First-principles data

2H-AlN, point defect H$_{\mathrm{i}}$, charge 0, spin 1/2, about C3v symmetry, nucleus: Al with 4 N at 1.89 to 1.90 Å, 2.45 Å from the atom with the most spin, mean of 3 alike | DD-PBE0 on HSE06 geometries (remark: this charge is never the stable one; the isotropic part lacks core polarization) | ²⁷Al isotropic hyperfine coupling constant 4.56 MHz | axial hyperfine coupling constant b of ²⁷Al with A∥ = a + 2b 1.03 MHz
amorphous oxide with a metal composition of In:Ga:Zn = 1:3:6, Ga atom (bonded to 5 O; 3.94 Å from the defect) at interstitial H (charge -1; as a hydroxyl; nearest metals Zn at 2.4 Å, Zn at 2.4 Å, Zn at 2.6 Å, Zn at 2.7 Å and In at 2.7 Å) | HSE06 on r2SCAN geometries (remark: such values missed their lab check; a learned potential made the glass; it may ionize in a larger cell; metals trap two of the electrons, and in HSE06 such forms are almost never as stable as charge +1; the sign means little, as η is near 1) | ⁷¹Ga quadrupolar coupling constant C_Q -13.6 MHz
dried amorphous SiO2, with strained, exposed Si and 1.4 free OH per nm², band of the Si-O stretch of O bonded to Hf and Si (mixed with the Hf-O stretch of O bonded to Hf and Si; one mode per cell) at the reacting site after the step O-H* + HfCl4 → O-HfCl3* + HCl, 1.5 nm² cell | rev-vdW-DF2 (remark: one small patch, and a learned potential made the glass; the product may have lower forms) | mean internuclear distance r of the bonds taking part in the stretch 1.639 Å
OH-terminated amorphous InGaZnO$_{4}$ (6.9 OH nm⁻²), reaction C4H9S* + H* → BuSH at a full inhibitor layer of butanethiol (bound by BuSH + OH* → C4H9S* + H2O; 5.2 per nm²), in-plane cell area 1.16 nm² | transition-state theory on r2SCAN+rVV10 (remark: this method missed its lab check on layers' densities and losses; one patch of a glass that a learned potential made; the slab has a lower form) | k$_{B}$ T² d ln k$_{fwd}$/dT at 250 °C 1.12 eV | log₁₀(A$_{f}$/s⁻¹) at 250 °C 12.9 | log10 k$_{fwd}$ (k$_{fwd}$ in s⁻¹) at 250 °C 2.1 | log10(k$_{rev}$/s⁻¹) at 250 °C 12.0 | Arrhenius activation energy for product desorption into the gas phase at 250 °C 0.84 eV | log10 of the frequency factor for desorption of the gaseous product in s⁻¹ at 250 °C 17.9